First-principles data

Task: estimate the rev-vdW-DF2 result for the reaction RuO(tmm)* → Ru(tmm)* + O* on Ru(10-11) (tmm: trimethylenemethane).
Answer: Ru-O bond length in the transition state (breaking bond) 2.28 Å, absolute value of the transition-state imaginary frequency, frozen slab 110 cm^-1, Bader charge on the adsorbate in the transition state (net) -1.06 e and ZPE correction to Ea,fwd -0.03 eV

Q: What does transition-state theory on rev-vdW-DF2//r²SCAN+rVV10 give for the reaction O-InMe2* + O3 → O-InMe(CH2-OOOH)* (oxidant's insertion; following O-H* + InMe3 → O-InMe2* + CH4; the grafted In is bonded to one O and one OH of the surface) on OH-terminated α-cristobalite SiO₂(101), 4.9 single SiOH/nm² (1.63 nm² surface cell) (remark: not checked against measurements; one determinant describes ozone poorly)?
A: The log rate (base 10, s⁻¹ per free site) with the gas at 1 Torr as the initial state, at 100 °C is -3.8, the log rate (base 10, s⁻¹ per free site) with the gas at 1 Torr as the initial state, at 200 °C is -2.5, the log rate (base 10, s⁻¹ per free site) with the gas at 1 Torr as the initial state, at 300 °C is -1.7 and the log rate (base 10, s⁻¹ per free site) with the gas at 1 Torr as the initial state, at 400 °C is -1.1.

Q: What does B3LYP-D4/C-PCM with 12 explicit outer waters give for the aqueous [GeF₄]²⁻ ion (singlet seesaw complex)?
A: The average first-shell Ge–F distance is 2.075 Å, the H-bond count with outer waters (solute as donor) is 0.00 and the count of accepted hydrogen bonds from outer-sphere water is 7.

Task: estimate the r²SCAN-D4//ωB97X-D3(BJ) result for the gas-phase dissociation MoCp(allyl)(CO) → MoCp(allyl) + CO (remark: not checked against measurements; a ground state's spin is unsure).
Answer: bond dissociation energy (BDE) at 0 K 2.20 eV

Task: estimate the LDA result for the perovskite phase of SrSnO₃ ((111) film at 0% biaxial strain, space group Pnma, pseudocubic axes a ≤ b ≤ c, single domain at 0 K and fixed strain) (remark: not checked against measurements).
Answer: out-of-plane differential permittivity averaged over fields from −1 to +1 MV/cm 16.6, field-induced polarization perpendicular to the film at 1 MV/cm 1.38 μC/cm2 and energy-storage density W at 1 MV/cm normal to the film 0.69 J/cm³

Q: What does HSE06 on r²SCAN+rVV10 geometries give for wurtzite Al0.75Sc0.25N with B on 8.33% of the cation sites ((0001) film at -3% biaxial strain, one quasi-random Al32Sc12B4N48 cell, lowest unconstrained path found for polarization reversal in 48 formula units) (remark: not checked against measurements)?
A: The polarisation switching barrier is 49.3 meV per formula unit.

Task: estimate the harmonic transition-state theory on RPBE//rev-vdW-DF2 result for Mo(NH)Cl₃* decomposition to Mo(NH)Cl₂* + Cl* over Mo/N-terminated β-Mo₂N(001) (remark: the program warned about an electronic state).
Answer: log10 of the forward rate constant in s⁻¹ at 200 °C 8.2, log10 of the forward rate constant in s⁻¹ at 300 °C 9.1, log10 of the forward rate constant in s⁻¹ at 400 °C 9.7 and log10 of the reverse rate constant in s⁻¹ at 300 °C, per site at unit coverages 9.7

Task: estimate the r²SCAN+rVV10 result for AlN (101̄0) surface, bare before adsorption, with 4.3 × 10¹⁴ Cl atoms/cm² adsorbed (0.93 nm² surface cell) (remark: a rebuilt layer, which a real surface needn't reach).
Answer: back-bond scission count per cell 4